Calculated properties

crystal  space group  case  functional  max. atomic spin moment ms [μB]
CsVAs2S7  C2  -  HSE06 hybrid DFT  1.873
PuOBr  P4/nmm  (100) surface, 6.1 Å film  optPBE-vdW  5.001
FrVTe₂  C2/c  -  r2SCAN+D3(BJ)  2.097
GaAl₆Sb₇  R3m  neutral missing aluminum atom (v_{Al}) (site 5 of 6), 42-atom cell  DFT (PBEsol)  0.120